[r²SCAN] ScZrP2 (scandium zirconium phosphide) (R-3m), (10-14) slab: surface formation energy = 0.85 J m-2
[r²SCAN+rVV10] Nb2PtTe6 (P-31m), (10-12) surface (remark: perhaps lowered by a distortion): surface formation energy = 0.25 J m-2
[r²SCAN] Y2GeO2 (I4/mmm), (103) surface (remark: perhaps lowered by a distortion): surface formation energy = 0.59 J m-2
[r²SCAN] RaSr7Al12O24Se2 (R3m), (10-10) slab: surface formation energy = 1.32 J m-2
[r²SCAN] Zr-Cu-In compound Zr4Cu2In5 (P2/m), (10-3) slab: surface formation energy = 1.34 J m-2
[r²SCAN+rVV10] Ni-Bi compound NiBi3 (Pnma), (101) slab, non-spin-polarized: surface formation energy = 0.33 J m-2
[r²SCAN+rVV10] TaSe7F48 (R-3), (01-15) surface: surface formation energy = 0.07 J m-2
[r²SCAN+rVV10] Ta-Ni compound TaNi3 (Pmmn), (021) slab, non-spin-polarized: surface formation energy = 3.03 J m-2